DFT results

We ran DFT (r2SCAN) on NiMnBaAs2 (space group No. 119) and found that its V/N is 21.4 Å^3/atom. We ran DFT (r2SCAN) on Ca2RhPt3Si4 (space group P-4m2) and found that its small-sphere absorption in water over the 400–700 nm range is 25 μm²/μm³ and its small-sphere absorption in water over the 700–1350 nm range is 5.2 μm²/μm³. When Bi3Y2La (space group No. 164) is calculated with r2SCAN+rVV10, the principal EFG component Vzz at the La site is 0.41 ×10²¹ V/m², the (Vxx − Vyy)/Vzz at the La site is 0.00, the La quadrupolar coupling constant CQ (absolute value) is 2.06 MHz, the highest ν_NQR(La) is 0.442 MHz, the principal EFG component Vzz at the Y site is -0.04 ×10²¹ V/m² and the (Vxx − Vyy)/Vzz at the Y site is 0.00. We ran DFT (r2SCAN) on Ta2Ba2O7 (space group No. 74) and found that its 5p-projected electron count per Ba site in the occupied bands is 5.9, its barium 5p band centre (filled states only, valence band top at zero) is -10.36 eV, its 5d-projected electron count per Ta site in the occupied bands is 2.3, its tantalum 5d band centre (filled states only, valence band top at zero) is -3.57 eV, its 2p-projected electron count per O site in the occupied bands is 5.1 and its oxygen 2p band centre (filled states only, valence band top at zero) is -2.16 eV.